## TlLaBrCl3 [Pmc21]
DFT-HSE06 results
computed band gap: 4.3 eV